First-principles data

* cubic SrCa$_3$Pt (Pm$\bar{3}$m), neutral antisite Sr on the Pt sublattice ($\mathrm{Sr_{Pt}}$), 40 atoms/cell: SCAN D(E) averaged from about 0.4 eV below to about 0.4 eV above E$_F$ 0.685 states/eV per atom
* HfTiGaC (P-3m1), Si substituting for C (next to 6 Ti), 1 in 8: PBEsol D(E) averaged from about 0.4 eV below to about 0.4 eV above E$_F$ 0.396 states/eV per atom
* trigonal LaPdHg (P31m), neutral antisite Hg on the Pd sublattice ($\mathrm{Hg_{Pd}}$) (next to 6 Hg and 3 La), 27 atoms/cell: HSE06 D(E) averaged from about 0.4 eV below to about 0.4 eV above E$_F$ 0.565 states/eV per atom
* trigonal Ta$_2$WMoS$_8$ (P3m1): LDA D(E) averaged from about 0.4 eV below to about 0.4 eV above E$_F$ 0.334 states/eV per atom
* Mg2ScPd2 (P-3m1), Ag substituting for Mg, 1 in 12: PBEsol D(E) averaged from about 0.4 eV below to about 0.4 eV above E$_F$ 0.531 states/eV per atom
* tetragonal Mg$_2$PdNi (P4/mmm), Sn incorporated on the Mg sublattice ($\mathrm{Sn_{Mg}}$), 1 in every 16 substituted: HSE06 D(E) averaged from about 0.4 eV below to about 0.4 eV above E$_F$ 0.276 states/eV per atom
* cubic Ti$_3$Sn (Pm$\bar{3}$m), Ga incorporated on the Sn sublattice ($\mathrm{Ga_{Sn}}$), 1 in every 8 substituted: HSE06 D(E) averaged from about 0.4 eV below to about 0.4 eV above E$_F$ 0.899 states/eV per atom
* triclinic Ta$_3$Nb$_2$TiC$_6$ (P$\bar{1}$), Si incorporated on the C sublattice ($\mathrm{Si_{C}}$) (next to 2 Nb, 3 Ta and 1 Ti), 1 in every 12 substituted: AM05 D(E) averaged from about 0.4 eV below to about 0.4 eV above E$_F$ 0.338 states/eV per atom
* tetragonal HfRh$_4$NiZn$_2$ (P4/mmm), Ga incorporated on the Zn sublattice ($\mathrm{Ga_{Zn}}$) (14-fold site), 1 in every 8 substituted: PBEsol D(E) averaged from about 0.4 eV below to about 0.4 eV above E$_F$ 0.712 states/eV per atom, spin polarization P close to the Fermi level -29.64 %, total magnetization of the cell 7.056 μB, maximum site-projected spin moment 0.846 μB
* CoNi7 (P-6m2), Cu substituting for Ni (site 1 of 3), 1 in 21: PBEsol D(E) averaged from about 0.4 eV below to about 0.4 eV above E$_F$ 1.444 states/eV per atom, spin polarization P close to the Fermi level -69.98 %, total magnetization of the cell 18 μB, maximum site-projected spin moment 1.795 μB
* hexagonal W$_2$MoCrN$_4$ (P$\bar{6}$m2), neutral W monovacancy ($\mathrm{V_{W}}$), 32 atoms/cell: r2SCAN+SOC D(E) averaged from about 0.4 eV below to about 0.4 eV above E$_F$ 0.502 states/eV per atom
* tetragonal CaGa$_3$Al (I4mm), Zn incorporated on the Al sublattice ($\mathrm{Zn_{Al}}$), 1 in every 9 substituted: optB88-vdW (remark: doubtful) D(E) averaged from about 0.4 eV below to about 0.4 eV above E$_F$ 0.257 states/eV per atom
* TiNbGe (P4/nmm), Mg substituting for Ti, 1 in 8: r2SCAN+rVV10 D(E) averaged from about 0.4 eV below to about 0.4 eV above E$_F$ 0.669 states/eV per atom
* trigonal IrCu$_2$ (P$\bar{3}$m1): r2SCAN D(E) averaged from about 0.4 eV below to about 0.4 eV above E$_F$ 0.636 states/eV per atom
* rhombohedral InB$_4$N$_4$P (R3m), neutral P monovacancy ($\mathrm{V_{P}}$), 40 atoms/cell: HSE06 D(E) averaged from about 0.4 eV below to about 0.4 eV above E$_F$ 0.064 states/eV per atom
* tetragonal HfTi$_4$NbN$_6$ (P4mm): PBEsol D(E) averaged from about 0.4 eV below to about 0.4 eV above E$_F$ 0.410 states/eV per atom
* L12 MnNi$_3$, Mo incorporated on the Ni sublattice ($\mathrm{Mo_{Ni}}$), Mo doping level: 4.17%: PBEsol (remark: doubtful: the average over energy may be far from the value at the Fermi level itself, and can even change the other way) D(E) averaged from about 0.4 eV below to about 0.4 eV above E$_F$ 1.061 states/eV per atom, spin polarization P close to the Fermi level 12.05 %
* orthorhombic La$_3$Cu (Pnma), Sr incorporated on the La sublattice ($\mathrm{Sr_{La}}$) (15-fold site), 1 in every 24 substituted: WC D(E) averaged from about 0.4 eV below to about 0.4 eV above E$_F$ 1.338 states/eV per atom
* MgMnRh2 (P4/mmm), neutral Mn-on-Rh antisite, 32-atom cell: r2SCAN D(E) averaged from about 0.4 eV below to about 0.4 eV above E$_F$ 0.566 states/eV per atom, spin polarization P close to the Fermi level 5.12 %, total magnetization of the cell 4.611 μB, maximum site-projected spin moment 4.083 μB
* cubic ordered Ta$_{0.4375}$Nb$_{0.5625}$ (Pm$\bar{3}$m), neutral Ta monovacancy ($\mathrm{V_{Ta}}$) (site 2 of 3), 32 atoms/cell: HISS D(E) averaged from about 0.4 eV below to about 0.4 eV above E$_F$ 0.937 states/eV per atom
* tetragonal Pd$_2$CuIn (I4/mmm): HLE17 (remark: doubtful: the k-mesh, or the interpolation on it, may be too coarse) D(E) averaged from about 0.4 eV below to about 0.4 eV above E$_F$ 0.289 states/eV per atom
* trigonal Mg$_3$Y$_3$IrAgCu (P3), neutral antisite Cu on the Mg sublattice ($\mathrm{Cu_{Mg}}$), 27 atoms/cell: LDA D(E) averaged from about 0.4 eV below to about 0.4 eV above E$_F$ 0.750 states/eV per atom
* hexagonal Zr$_4$InN$_3$ (P6$_3$/mmc), P incorporated on the N sublattice ($\mathrm{P_{N}}$) (site 2 of 2), 1 in every 18 substituted: LDA D(E) averaged from about 0.4 eV below to about 0.4 eV above E$_F$ 0.294 states/eV per atom
* Hf2Se3Te (Cm), neutral Se vacancy (site 2 of 6), 36-atom cell: rVV10 D(E) averaged from about 0.4 eV below to about 0.4 eV above E$_F$ 0.343 states/eV per atom